Relaxed structures from a DFT study of the aqueous half-reaction [CuF4(H2O)2]⁻ + e⁻ ⇌ [CuF4(H2O)]²⁻ + H2O

They can include metastable forms and fragments. Learned potentials proposed many of the starting structures.

A dissolved species (1 Cu and 4 F atoms, charge -1, singlet), relaxed in B3LYP-D4 in a continuum of water:
5
pbc="F F F"
Cu 0 0 0
F -1.076 -1.319 -0.517
F -1.35 1.152 -0.127
F 1.076 1.319 0.515
F 1.35 -1.152 0.128

A dissolved species (1 Cu, 4 F, 2 H and 1 O atoms, charge -1, singlet), relaxed in B3LYP-D4 in a continuum of water:
8
pbc="F F F"
Cu -0.391 -0.042 0.887
F -2.114 0.096 0.424
F -0.327 1.725 1.168
F 1.284 -0.197 1.501
F -0.499 -1.823 0.745
O 0.344 0.226 -1.426
H 0.487 -0.639 -1.842
H 1.215 0.653 -1.457

A dissolved species (1 Cu, 4 F, 4 H and 2 O atoms, charge -1, triplet), relaxed in B3LYP-D4 in a continuum of water:
11
pbc="F F F"
Cu -0.019 0.453 0.668
F -1.25 0.596 2.094
F 1.198 1.646 1.482
F -0.847 1.832 -0.352
F 0.809 -1.099 1.409
O -1.312 -0.91 -0.258
O 1.294 0.243 -0.945
H -1.222 -0.876 -1.226
H -0.965 -1.783 -0.001
H 1.452 -0.699 -1.129
H 0.863 0.597 -1.742

A dissolved species (1 Cu, 4 F, 4 H and 2 O atoms, charge -1, triplet), relaxed in B3LYP-D4 in a continuum of water:
11
pbc="F F F"
Cu 0.49 0.32 -0.565
F 1.682 0.224 0.927
F 1.745 -0.426 -1.763
F -0.917 0.288 -1.841
F 0.995 2.088 -0.998
O -0.082 -1.614 -0.01
O -0.888 1.077 0.815
H -1.049 -1.682 0.072
H 0.265 -1.747 0.89
H -0.515 0.888 1.694
H -1.726 0.584 0.779

A dissolved species (1 Cu, 4 F, 4 H and 2 O atoms, charge -1, triplet), relaxed in B3LYP-D4 in a continuum of water:
11
pbc="F F F"
Cu -0.599 -0.424 -0.348
F -0.668 -1.504 1.217
F -0.285 0.823 -1.759
F -2.477 -0.225 -0.423
F -0.628 -1.907 -1.519
O 1.489 -0.563 -0.268
O -0.487 1.212 0.95
H 1.823 -0.311 0.61
H 1.802 0.135 -0.871
H 0.159 1.853 0.607
H -0.129 0.911 1.803

A dissolved species (1 Cu, 4 F, 2 H and 1 O atoms, charge -1, triplet), relaxed in B3LYP-D4 in a continuum of water:
8
pbc="F F F"
Cu -0.422 0.36 -0.386
F -0.874 -1.392 -0.817
F -1.521 0.577 1.113
F 0.963 0.615 -1.617
F -1.646 1.23 -1.486
O 1.049 -0.11 0.95
H 1.749 -0.652 0.546
H 0.703 -0.629 1.697

A dissolved species (1 Cu, 4 F, 2 H and 1 O atoms, charge -1, triplet), relaxed in B3LYP-D4 in a continuum of water:
8
pbc="F F F"
Cu 0.279 0.309 0.489
F -0.877 1.767 0.431
F 1.322 0.893 1.913
F -0.714 -0.832 1.591
F 1.55 0.867 -0.764
O -0.627 -0.657 -1.074
H 0.009 -0.813 -1.794
H -0.942 -1.534 -0.792

A dissolved species (1 Cu, 4 F, 4 H and 2 O atoms, charge -1, triplet), relaxed in B3LYP-D4 in a continuum of water:
11
pbc="F F F"
Cu -0.588 -0.398 -0.374
F -0.654 -1.466 1.204
F -0.28 0.829 -1.801
F -2.465 -0.193 -0.434
F -0.625 -1.89 -1.532
O 1.5 -0.54 -0.3
O -0.483 1.226 0.941
H 1.843 -0.282 0.573
H 1.815 0.147 -0.914
H 0.335 1.736 0.808
H -0.398 0.831 1.827

A dissolved species with 12 outer waters (1 Cu, 4 F, 28 H and 14 O atoms, charge -1, triplet), relaxed in B3LYP-D4 in a continuum of water:
47
pbc="F F F"
Cu -0.832 0.037 0.598
F -1.129 -0.76 2.334
F -0.481 0.867 -1.099
F -2.666 0.585 0.532
F -1.258 -1.619 -0.265
O 1.091 -0.579 0.755
O -0.364 1.808 1.45
H 1.52 -0.186 1.57
H 1.655 -0.23 0.012
H 0.55 2.094 1.132
H -0.281 1.684 2.427
O 0.969 -0.267 -3.033
H 0.87 -1.211 -2.772
H 0.334 0.185 -2.431
O 2.022 2.593 0.628
H 2.31 1.959 -0.064
H 1.781 3.427 0.151
O -0.779 -4.691 -3.415
H -0.334 -3.989 -2.877
H -0.408 -4.596 -4.306
O 2.375 0.646 2.783
H 2.46 1.474 2.275
H 1.637 0.817 3.406
O -1.17 3.435 -1.456
H -0.886 2.496 -1.362
H -1.934 3.493 -0.836
O -0.276 -7.17 -2.306
H -0.419 -6.281 -2.712
H 0.686 -7.26 -2.246
O 0.435 -2.765 -1.893
H -0.18 -2.345 -1.235
H 1.171 -3.116 -1.369
O 2.719 0.498 -1.117
H 2.238 0.227 -1.942
H 3.604 0.106 -1.171
O 1.019 4.8 -0.619
H 0.195 4.352 -0.95
H 1.476 5.113 -1.414
O -3.217 -2.439 2.499
H -2.453 -1.821 2.439
H -3.3 -2.637 3.443
O -3.295 3.149 0.33
H -3.055 2.197 0.457
H -3.128 3.564 1.189
O -0.095 0.948 4.033
H -0.595 1.227 4.814
H -0.579 0.186 3.635

A dissolved species with 12 outer waters (1 Cu, 4 F, 28 H and 14 O atoms, charge -1, triplet), relaxed in B3LYP-D4 in a continuum of water:
47
pbc="F F F"
Cu -0.46 -0.747 -0.851
F -0.069 -1.939 0.617
F -0.801 0.499 -2.287
F -2.335 -0.889 -0.444
F -0.578 -2.216 -2.07
O 1.524 -0.652 -1.194
O -0.346 0.87 0.365
H 1.989 -0.357 -0.355
H 1.69 0.075 -1.854
H 0.373 1.495 0.081
H -0.058 0.552 1.267
O 1.799 2.446 -0.205
H 2.406 1.823 0.249
H 1.895 3.296 0.25
O -2.996 3.012 0.838
H -2.75 2.88 -0.111
H -2.206 3.395 1.248
O 2.807 0.144 1.016
H 2.149 0.055 1.734
H 3.411 -0.639 1.107
O 1.518 -3.799 -2.435
H 0.757 -3.174 -2.337
H 2.163 -3.322 -2.977
O -2.455 2.514 -1.805
H -1.78 1.812 -1.98
H -2.254 3.236 -2.419
O -3.315 0.398 1.731
H -3.216 1.338 1.449
H -2.923 -0.114 0.989
O 1.636 1.509 -2.828
H 0.671 1.333 -2.836
H 1.762 2.066 -2.03
O -1.859 0.036 3.993
H -2.416 0.192 3.183
H -1.918 0.859 4.502
O -4.293 0.325 -1.885
H -3.874 1.203 -1.977
H -3.607 -0.185 -1.402
O 4.226 -2.16 1.002
H 4.538 -2.506 1.852
H 3.455 -2.737 0.751
O 0.474 -0.299 2.629
H -0.307 -0.175 3.227
H 0.272 -1.102 2.099
O 2.036 -3.604 0.301
H 1.278 -3 0.472
H 1.985 -3.748 -0.672

A dissolved species with 12 outer waters (1 Cu, 4 F, 26 H and 13 O atoms, charge -1, singlet), relaxed in B3LYP-D4 in a continuum of water:
44
pbc="F F F"
Cu -0.689 -0.724 1.719
F -2.408 -0.712 1.228
F -0.842 0.996 2.249
F 0.97 -0.778 2.393
F -0.616 -2.491 1.448
O 0.106 -0.052 -0.402
H 0.525 -0.821 -0.854
H 0.836 0.617 -0.3
O 4.268 0.034 -0.063
H 4.922 0.212 0.629
H 3.78 -0.77 0.245
O -3.124 -1.564 -1.336
H -2.695 -0.831 -1.832
H -2.984 -1.304 -0.404
O -1.206 -3.545 -1.038
H -1.039 -3.332 -0.099
H -1.911 -2.897 -1.281
O -1.721 0.649 -2.254
H -1.282 0.793 -3.105
H -0.996 0.46 -1.598
O 2.714 -2.103 0.697
H 2.084 -1.675 1.314
H 2.191 -2.258 -0.124
O 2.1 1.762 -0.114
H 2.915 1.208 -0.065
H 1.95 2.089 0.802
O 3.539 -4.511 1.777
H 3.259 -3.65 1.383
H 4.482 -4.581 1.568
O -2.894 5.015 -2.324
H -1.938 5.147 -2.243
H -3.059 4.127 -1.916
O -3.439 2.564 -1.231
H -3.248 2.569 -0.264
H -2.819 1.9 -1.61
O 1.15 -2.329 -1.569
H 0.306 -2.852 -1.522
H 1.449 -2.359 -2.489
O -2.949 2.594 1.508
H -2.656 3.472 1.798
H -2.215 1.993 1.751
O 1.434 2.515 2.481
H 1.144 3.437 2.564
H 0.608 1.988 2.482

A dissolved species with 12 outer waters (1 Cu, 4 F, 26 H and 13 O atoms, charge -1, singlet), relaxed in B3LYP-D4 in a continuum of water:
44
pbc="F F F"
Cu -0.674 -0.384 0.374
F -2.073 -0.503 -0.741
F -1.075 1.35 0.701
F 0.725 -0.263 1.525
F -0.299 -2.113 0.089
O 0.916 0.196 -1.348
H 0.67 0.04 -2.285
H 1.285 1.104 -1.304
O -1.577 1.547 3.407
H -0.743 1.601 3.899
H -1.316 1.644 2.47
O 1.929 2.182 1.79
H 2.784 2.007 2.212
H 1.487 1.308 1.739
O 2.673 -2.157 1.308
H 1.989 -1.454 1.351
H 3.357 -1.879 1.935
O 0.006 -0.522 -3.879
H 0.347 -0.269 -4.749
H -0.909 -0.138 -3.807
O -1.982 3.185 -3.331
H -1.334 3.372 -4.027
H -1.495 3.337 -2.479
O -0.948 -3.234 3.516
H -0.156 -3.612 3.056
H -0.641 -3.025 4.411
O -2.094 -1.042 2.283
H -1.663 -1.804 2.738
H -1.972 -0.278 2.881
O 1.922 2.774 -0.87
H 2.053 2.631 0.102
H 2.757 3.129 -1.21
O -2.429 0.47 -3.295
H -2.341 0.199 -2.359
H -2.301 1.45 -3.296
O -0.738 3.527 -0.94
H 0.237 3.42 -1.022
H -0.989 2.759 -0.388
O 1.187 -4.298 2.17
H 1.734 -4.865 2.733
H 1.783 -3.562 1.884
O -0.002 -2.992 -2.54
H 0.022 -2.173 -3.08
H -0.111 -2.669 -1.625
